Computed values

r²SCAN+rVV10 gives antipolar orthorhombic (Pbca) Hf0.5Zr0.5O2 with Gd on 6.25% of the cation sites and compensating vacancies on 1.56% of the O sites (clamped to the polar phase's (111) plane at +2% biaxial strain, in its own lowest orientation, one quasi-random Hf15Zr15Gd2O63 cell) (remark: not checked against measurements) a short lattice constant of the pseudocubic cell of 5.082 Å, a second-longest pseudocubic lattice parameter of 5.134 Å and a long-axis lattice parameter of the pseudocubic cell of 5.294 Å.